First-principles data

Mo, film with its surfaces parallel to the (001) planes, ca. 8 Å thick, outermost molybdenum exchanged for silver by MS2 -> density of states within about 0.2 eV of the Fermi level 0.951 states/eV per atom